[PET-OMat-S (machine-learned potential)] InGa2YSc2N6 (Amm2) (remark: doubtful: the cell and its end members may not have kept one structure): energy of mixing from InGa2Sc3N6 and InGa2Y3N6 in the Amm2 structure = 10.84 meV/atom